Calculated properties

Within PBEsol on rescaled r²SCAN geometries, a freestanding (001) thin film (t = 0.64 nm) of orthorhombic titanium disilicide (TiSi$_{2}$) in Fddd (short axis a, long axis c, 3 layers of atoms, ordered H adsorption on the top surface only, areal density 5.1 at./nm², temperature 300 K, transport direction [100]) (remark: not checked against measurements) is found to have a ballistic Landauer conductance per width of 3.40 G₀/nm, a G$_{ballistic}$/A of 0.414 ×10¹⁵ S/m², a conductance per unit cross section relative to bulk in the ballistic limit of 0.616, a (σ/τ)/(σ/τ)_bulk at equal constant τ of 0.320 and a ballistic conductance ratio G/G$_{clean}$ (same crystallographic direction) of 0.666.